At the BEEF-vdW level, V$_6$CrRu (No. 65) (at 10 GPa) shows a DOS within ~0.2 eV of E$_F$ of 1.027 states/eV per atom.
According to r2SCAN, B19 VPt has a longest Pt bond length in the first coordination shell of 2.788 Å.